With a mean-field microkinetic model on r2SCAN+rVV10//rev-vdW-DF2 (worse than guessing on published processes), we obtain for thermal ALD of Cu on Cu(111) from [Cu(Me-amd)]2, then HI, then H2 (doses: 10 Pa for 2 s then 100 Pa for 10 s then 100 Pa for 10 s, with 5 s purges, Me-amd: N,N'-dimethylacetamidinate) (remark: this model missed its lab check; the precursor already loosens a ligand as it lands; the model has no sink for the precursor's carbon, so any that stays limits growth; unlimited, CVD-like growth from an endless supply of gas, with solid C favoured) a net growth per cycle of copper at a deposition temperature of 400 °C of 240000 atoms/nm².
With DD-PBE0 on HSE06 geometries, we obtain for Sc on Si's site next to Si on C's site in 4H-SiC in P63mc (4H polytype, charge 0, spin 1/2, on the quasi-cubic site of C and the quasi-cubic site of Si, about C3v symmetry, nucleus: Si with 4 C at 1.88 to 1.96 Å, 6.77 Å from the atom with the most spin) (remark: the isotropic part lacks core polarization) an isotropic part of the ²⁹Si hyperfine tensor of -11.2 MHz and an axial component b of the ²⁹Si hyperfine tensor (A∥ = a + 2b) of -1.35 MHz.
With ωB97M-V/SMD//B3LYP-D4 with no outer waters, we obtain for the [Si(C2O4)3]²⁻ anion in water (octahedral, singlet, ligand bound by 6 carboxyl O; ligand, in any protonation state: oxalate) a Si–O(carboxyl) Wiberg bond index of 0.49.
With harmonic transition-state theory on RPBE//rev-vdW-DF2, we obtain for the Mo3Si(110) surface reaction CH3C(CH2)(CH3)N* → CH3C(CH2)CH3* + N* (Si-terminated slab, 14.8 at./nm² of preadsorbed Si) (cell cross-section 1.35 nm^2) (remark: the surface itself rearranges; an adsorbed state may be short-lived; the layer has a lower arrangement that the search missed; the layer rearranges into a lower form than its reference; the barrier may be too low, as DFT didn't follow the whole path) a log10 of the forward rate constant in s⁻¹ at 200 °C of 8.9, a log10 of the forward rate constant in s⁻¹ at 300 °C of 9.9 and a log10 of the forward rate constant in s⁻¹ at 400 °C of 10.7.
Calculations on the etch step H(g) → H (on the site's own Si), with the surface's Si-Ge parted (the first reaction of H• near the Si-Ge back bond of (*Ge)(*GeCl)(*Si)SiCl) on Si0.5Ge0.5(100)(2×1) with one Cl per dimer atom (1.22 nm^2 surface supercell) with RPBE//r2SCAN+rVV10 (remark: not checked against measurements; one random arrangement of the alloy) yield a reactant adsorption energy before reaction (negative means binding) of 0.09 eV and a ΔE from the separated reactants to the product of -1.01 eV.
Calculations on interstitial Mo in amorphous Y2O3 (defect charge 0, energetically preferred site of each cell, arithmetic mean over cells) with r2SCAN meta-GGA (remark: this method missed its lab check; a learned potential made the glass; charge or spin leaves the guest in some cells) yield a shortest interatomic distance from Mo of 2.05 Å.
With PBEsol on rescaled r2SCAN geometries, we obtain for a suspended 0.81 nm diameter [100]-oriented nanowire of OsSi in Pm-3m, cubic (12 atoms/cell, cell formula Os6Si6) (remark: not checked against measurements) an excess energy with respect to bulk at 0 K of 1.061 eV atom⁻¹ and a surface excess energy based on nominal area at 0 K of 2.72 J/m^2.
Calculations on the V_Hf-Si_Hf complex in zircon-type HfSiO4 (charge -4, C2 symmetry, local vibrational mode: the 3rd highest of 3 found about its light atoms, in a phonon gap) with HSE06 at r2SCAN's lattice (remark: its lab check passed, but had no case like this) yield a harmonic wavenumber of 747 1/cm.
With ωB97M-V/SMD//B3LYP-D4, we obtain for the second transition state in the aqueous cleavage of the Si-C bond of Si(OH)F2-CH3 (a cluster model of a low-k organosilicate) by OH⁻ with N(CH3)4⁺ (3 further explicit waters, etchant at 1 mol/L, its parts already together, associative path; at this point: Si-C breaks and H transfer) a Si-C Wiberg bond order (bond to the leaving group) of 0.24, an IAO net charge q(Si) of the central atom of 1.97 e and an intrinsic atomic orbital (IAO) charge of the departing carbon of -0.96 e.
With r2SCAN meta-GGA, we obtain for S on O's site next to interstitial Li in alpha-quartz SiO2 in P3221 (net spin 0 μB at charge +1 and 1 μB at charge 0) (remark: a lower electronic state was found; one charge is never the lowest (negative U); the pair isn't bound at some charges; from an extrapolated curve; such values missed their lab check) a structural relaxation energy of the q = 0 state from the atomic positions of the q = +1 state of 3.31 eV.
Calculations on the gas-phase ion-pair formation e⁻ + SbH2(SMe) → SbH2⁻ + SMe⁺ (rearranged) + e⁻ with r2SCAN-D4//ωB97X-D3(BJ) (remark: not checked against measurements) yield a thermodynamic energy threshold E_thr at 0 K of 8.98 eV.
Calculations on the Mn_i defect in Si2CN4 in Aea2, orthorhombic with DD-RSH-CAM (remark: a lower state may be missing; this method missed its lab check on levels) yield a photoluminescence linewidth at 300 K for recombination of a valence-band hole with the defect in charge state +1 of 1.19 eV.
With HSE06 + one-dimensional multiphonon theory, we obtain for a vacancy of La in rhombohedral LaAlO3 in R-3c (net spin 1 μB at charge -2 and 0 μB at charge -3) (remark: from an extrapolated curve; near or past the s-wave limit, so it only shows fast capture; such values missed their lab check badly, and real capture can be far faster) a direct NMP hole capture cross section, 300 K, charge state -3 of 4.8e-13 cm², a direct NMP hole capture cross section, 150 K, charge state -3 of 9.4e-13 cm², a direct NMP hole capture cross section, 450 K, charge state -3 of 3.1e-13 cm², a hole trapping coefficient at 300 K via direct multiphonon emission, trap charge state -3 prior to capture of 3.4e-06 cm³/s and an activation energy of the hole capture cross section near 300 K for charge state -3 of -0.03 eV.
Calculations on Si–Ge scission in SiGe by F⁻(aq) with NH4⁺(aq) (cluster model: Si(OH)3-GeH3) (associative mechanism, 3 additional explicit waters, preformed etchant complex at 1 mol/L) with B3LYP-D4/C-PCM (remark: this method missed its lab check; ωB97M-V's barriers for Ge and SiGe are far above those from measured etch rates) yield a rise in G at 25 °C evaluated between the same two points as the ωB97M-V barrier of 55.6 kJ mol⁻¹.
With CCSD(T)//ωB97X-D3(BJ), we obtain for the metathesis reaction AlHF2 + BH3 → AlH2F + BH2F in the gas phase (remark: not checked against measurements) a ΔrH(298 K) of 41.2 kJ mol⁻¹.
With r2SCAN+rVV10//rev-vdW-DF2, we obtain for Al(CH3)2Cl* on Al/Sc-terminated Al3Sc(111) precovered with 8.6 CH3/nm² (cell cross-section 1.16 nm^2) (remark: the same calculation in rev-vdW-DF2 missed its lab check on clean surfaces) an E_ads (negative if bound) of -0.69 eV.
Calculations on an N vacancy near the interface of Al0.5Ga0.5N strained in-plane to the GaN(0001) lattice (6.1 Å inside GaN from its N-polar (000-1) interface with Al0.5Ga0.5N (interface 2), bonded to 4 Ga) with HSE06 hybrid DFT (remark: one site in one model; a metastable level; this method missed its lab check) yield a vertical CTL from q = +3 to q = +2 with respect to the GaN VBM of 1.48 eV, an energy gained by relaxing the defect in charge state +2 from the geometry of charge state +3 of 0.95 eV, a vertical CTL from q = +2 to q = +3 with respect to the GaN VBM of -0.35 eV, an energy gained by relaxing the defect in charge state +3 from the geometry of charge state +2 of 0.87 eV and a mass-weighted structural difference between the equilibrium geometries in charge states +3 and +2 of 4.0 amu^½ Å.
Calculations on the Ir_Zn defect in zincite (ZnO) (charge +2, spin 1/2, about Cs symmetry, nucleus: O with 3 Zn at 2.01 to 2.03 Å and 1 Ir at 2.07 Å, 2.07 Å from the atom with the most spin) with DD-PBE0 on HSE06 geometries (remark: sensitive to the k-mesh; rough, as it's sensitive to the k-mesh) yield an isotropic ¹⁷O hyperfine constant A_iso of -1.20 MHz and an A_dip(¹⁷O) (A∥ = A_iso + 2A_dip) of -1.89 MHz.
With r2SCAN+rVV10, we obtain for an unsupported 5-cation-layer (111) slab cleaved from ferroelectric o-ZrO2 (Pca21) (P ∥ c, 1 HCl(ads) per face, 46 Å² cell) (remark: not checked against measurements; it may have no barrier to the lower form; only metastable) a mean Cl bond length, 1-cation site, positive polar surface of 2.49 Å and an average Bader charge of Cl with 1 cation neighbour(s) at the positive polar face of -0.69 e.
With r2SCAN on r2SCAN+rVV10 geometries, we obtain for an O atom (in C8H19O3Ti; bonded to H and Ti, and to Ti of the surface; donating an H bond to O) of the adsorbed product of the step O-Ti(OtBu)3* + H2O → O-Ti(OH)(OtBu)2* + tBuOH (earlier: Ti(OtBu)4 binds at O-H and loses OtBu as tBuOH) on OH-terminated anatase TiO2(001) (4.7 terminal OH nm⁻²) (adsorbed at an areal density of 0.78/nm²) (remark: the real surface's full reconstruction is left out; the product may have lower forms) a ground-state Bader charge of O of -1.31 e, a Bader charge on O in the core-hole state, including the charge of the hole of -0.87 e and a gain in QTAIM electron population of the adsorbate due to the core hole (exaggerates the charge transfer) of 0.25.
Calculations on an In atom (with a share of the trapped electrons; neighbours O at 2.06, 2.20, 2.27 and 2.40 Å; nearest metal Zn at 2.57 Å; 1.93 Å from the defect) at an O vacancy (charge 0; the missing O was bonded to 2 In and 2 Zn; nearest metals Zn at 1.5 Å, In at 1.9 Å, In at 2.3 Å, Zn at 2.3 Å and Zn at 3.5 Å) in amorphous indium gallium zinc oxide with an atomic ratio of In:Ga:Zn = 3:1:1 with HSE06 ΔSCF on r2SCAN geometries (remark: not checked against measurements; a learned potential made the glass; it may ionize in a larger cell) yield an In 3d core-level binding energy shift relative to the In average in the defect-free film of -0.56 eV.
Calculations on a parallel bilayer of CdCl2 on GaSe in AbbA CaB stacking (sites lettered from the bottom, anions in capitals, strained to a common lattice) with r2SCAN+rVV10 (remark: not checked against measurements) yield an E_VBM − E_vac (top-side vacuum, k at 0.21 of Γ→K) of -5.968 eV, a projected weight of the highest-energy valence band state on layer 1 from the bottom of 97 %, a projected weight of the highest-energy valence band state on layer 2 from the bottom of 3 %, an energy of the conduction band bottom at the zone centre with the top-side vacuum level set to zero of -3.760 eV, a proportion of the conduction-band-edge state localised in layer 1 from the bottom of 55 % and a proportion of the conduction-band-edge state localised in layer 2 from the bottom of 45 %.
With r2SCAN meta-GGA, we obtain for an O atom (bonded to 3 In and 1 Zn; 2.83 Å from the defect) at interstitial H (charge +1; as a hydroxyl; nearest metals Zn at 2.4 Å, In at 2.5 Å, In at 2.6 Å, In at 2.7 Å and In at 3.0 Å) in amorphous indium gallium zinc oxide with an atomic ratio of In:Ga:Zn = 5:1:6 (remark: such values missed their lab check; a learned potential made the glass; the structure isn't a minimum in HSE06) a ¹⁷O C_Q of -1.80 MHz and a quadrupole asymmetry parameter η of 0.32.
With HSE06 hybrid DFT, we obtain for Mg_Al defect near the interface between amorphous Al2O3 and the amorphous InGaZnO4 beneath it (distance to interface 2 = 0.5 Å, in a-Al2O3, O coordination number 4) (remark: one site in one model; a metastable level; involves a charge at which the stack's own anions bond to each other; not converged with the cell's size; this method missed its lab check) a (+1/0) charge transition level above the VBM of amorphous InGaZnO4 of 1.23 eV, a (+1/0) charge transition level below the CBM of amorphous InGaZnO4 of 1.40 eV, a (+1/0) charge transition level above the VBM of amorphous Al2O3 of 1.08 eV and a (+1/0) charge transition level below the CBM of amorphous Al2O3 of 4.36 eV.
Calculations on Si nitride Si-N scission by HF (SiF3-NHSiH3 cluster, aqueous phase) (with 2 extra explicit water molecules and 1 M etchant, via an associative route) with DLPNO-CCSD(T)/CBS//B3LYP-D4 plus ωB97M-V/SMD solvation (remark: this method missed its lab check; in ωB97M-V/SMD it lies below a neighboring minimum, so is no barrier from that side) yield a relative Gibbs energy of TS2 (hydrogen transfer, 25 °C, separated reactants as zero) of 19.0 kJ mol⁻¹.
With HSE06//r2SCAN+rVV10, we obtain for the removal of one surface atom as SiH4(g) on Si(110):H with one H on every top-layer Si atom, plus 9.6 adsorbed H per nm² (1.25 nm^2 surface supercell) (remark: not checked against measurements; a rebuilt layer, which a real surface needn't reach; an upper bound) an E_rem, lowest value among the sites found, any ligands sourced from the surface of 1.06 eV.
Calculations on the etch step (*Ge)2(*GeF)GeF + H(g) → (*Ge)2GeHF + *GeF• (H• breaking the Ge-Ge dimer bond) on Ge(100)-2×1 with the dangling bond of every dimer atom saturated by one F (supercell cross-section 1.28 nm²) with rev-vdW-DF2//r2SCAN+rVV10 (remark: not checked against measurements) yield a reaction energy ΔEr (product relative to isolated reactants) of -2.05 eV.
With HSE06-D3(BJ)//r2SCAN+rVV10, we obtain for the etch step NF3(g) → 2 F (each on 1 Al) + NF (on 2 Al and 2 O), with the surface's Al-O formed, and Al-O parted (NF3 breaking its N-F bond) on pristine amorphous Al2O3 (supercell cross-section 1.11 nm²) (remark: not checked against measurements; one patch of a glass that a learned potential made) a reaction barrier measured from the adsorbed initial state of 0.35 eV, an E(TS) − E(separated reactants) of -0.06 eV and a back-reaction barrier of 3.97 eV.
Calculations on the gas-phase oxidative addition Pt(acac)2 + CH3CH2I → Pt(C2H5)(acac)2I (acac: acetylacetonate) with r2SCAN-D4//ωB97X-D3(BJ) (remark: the same calculation in ωB97M-V missed its lab check on transition metals' reaction enthalpies) yield a ΔrH(298 K) of -58.1 kJ mol⁻¹.
Calculations on an ordered monolayer of the carboxylic acid C12H24O2 (R-COOH → RCOO* + ½ H2, R = undecyl) on bare Rh(111) (5.36 molecules per nm², 1 per cell) with r2SCAN+rVV10 on rev-vdW-DF2 geometries (remark: not checked against measurements) yield a per-molecule reaction energy ΔEr (from the uncoated surface and gaseous reactant, ΔEr < 0 favorable) of -1.83 eV and a work function of the unfunctionalized surface of 5.25 eV.
With r2SCAN+rVV10 with spin–orbit coupling, we obtain for substitutional Si on the Se site in freestanding 1T-HfSe2 monolayer (remark: such values missed their lab check) a (−/2−) charge transition level above the VBM of 0.80 eV, a (−/2−) charge transition level below the CBM of -0.02 eV and a position of the -1/-2 defect transition level relative to E_vac of -4.92 eV.
With transition-state theory on ωB97M(2)//PBE0-D3(BJ), we obtain for the gas-phase reaction Y(OMe)3 → YH(OMe)2 + HCHO (remark: not checked against measurements; the saddle lies below the separated products) a log10 of the high-pressure-limit rate constant in s⁻¹ at 200 °C of -10.8, a log10 of the high-pressure-limit rate constant in s⁻¹ at 300 °C of -5.6 and a log10 of the high-pressure-limit rate constant in s⁻¹ at 400 °C of -2.0.